1. Ta4WRu (space group No. 65): DFT (r2SCAN) density 16.61 g/cm³, energy above competing phases -19 meV/atom, cohesive energy 7.96 eV/atom, states at Fermi level 0.37 per eV per atom
2. BaSr2Ge3O9 (space group P-1): DFT (r2SCAN) density 4.82 g/cm³, energy above competing phases -11 meV/atom, cohesive energy 5.38 eV/atom
3. V2CP MAX phase: DFT (PBEsol) density 5.58 g/cm³, energy above competing phases -33 meV/atom, states at Fermi level 0.44 per eV per atom [experimental value: density = 5.38 g/cm³]
4. V5PS3 (space group No. 8): DFT (r2SCAN) density 4.93 g/cm³, energy above competing phases 164 meV/atom, cohesive energy 4.96 eV/atom, states at Fermi level 0.48 per eV per atom
5. BaSrSiO3(CN2) (space group R3c): DFT (r2SCAN) density 3.64 g/cm³, energy above competing phases 14 meV/atom, cohesive energy 6.03 eV/atom
6. Sr2AlRhO6 (space group P63mc): DFT (r2SCAN) density 5.52 g/cm³, energy above competing phases 36 meV/atom, cohesive energy 5.36 eV/atom, states at Fermi level 0.26 per eV per atom
7. HfTa2Nb5 (space group No. 166): DFT (r2SCAN) density 11.29 g/cm³, energy above competing phases 34 meV/atom, cohesive energy 6.77 eV/atom, states at Fermi level 1.33 per eV per atom
8. CsCl-type ScCu: r2SCAN+rVV10 density 5.37 g/cm³, energy above competing phases -36 meV/atom, cohesive energy 4.44 eV/atom, states at Fermi level 0.61 per eV per atom
9. Zn3TeS2 (space group Cc): DFT (r2SCAN) density 4.82 g/cm³, energy above competing phases 42 meV/atom, cohesive energy 2.90 eV/atom
10. CdRh2S4 (space group No. 227): DFT (r2SCAN) density 5.59 g/cm³, energy above competing phases -7 meV/atom, cohesive energy 4.08 eV/atom
11. α-Y2TiO5: DFT (r2SCAN) density 4.74 g/cm³, energy above competing phases -20 meV/atom, cohesive energy 7.13 eV/atom
12. HfTi3W2Al2 (space group Pn-3m): DFT (PBEsol) density 9.48 g/cm³, energy above competing phases 100 meV/atom, states at Fermi level 0.65 per eV per atom